| Compound | Symmetry | Case | Functional | Remark | Cell volume per atom [Å^3/atom] |
|---|---|---|---|---|---|
| MgMnNi4Au2N2 | I4/mmm, tetragonal | biaxial ε∥ = -3%, (100) plane | DFT (PBEsol) | not the ground state | 11.1 |
| SnSiGe2 | Pmm2, orthorhombic | under 1.5 GPa pressure | GFN1-xTB (tight binding) | - | 25.0 |